DFT results

Q: What does PBEsol give for a substitutional W impurity at the B site in cubic AsB (net charge -1, off-centre W in the optimised geometry, akin to an interstitial with an adjacent vacancy) (remark: rough, as its electronic state depends on the k-points)?
A: The interatomic distance between W and the closest of the boron atoms neighboring it or its unrelaxed position is 2.13 Å, the W–B distance for the 2nd to 3rd nearest B atoms among the neighbors of W and of its initial site is 2.16 Å, the interatomic distance between W and the closest of the arsenic atoms neighboring it or its unrelaxed position is 2.45 Å, the W–As distance for the 2nd to 3rd nearest As atoms among the neighbors of W and of its initial site is 2.47 Å, the length of the 4th to 5th shortest W···As contacts among As atoms neighboring W or its site before relaxation is 2.59 Å and the d(W–As) for the 6th closest As atom among the neighbours of W and of its initial site is 2.61 Å.